| Crystal | System | Functional | Remark | Most stable charge state [e] |
|---|---|---|---|---|
| amorphous Si<sub>3</sub>N<sub>4</sub> with one added Ta atom | E<sub>F</sub> at midgap | PBEsol on r2SCAN geometries | not checked against measurements; a learned potential made the glass; the guest binds to a flaw of the glass in some cells | 1 |